La$_{3}$InGe (Fmmm), (110) facet, t$_{film}$ = 11.6 Å by MACE-MPA-0 (machine-learned potential) -> specific surface energy 0.95 J/m^2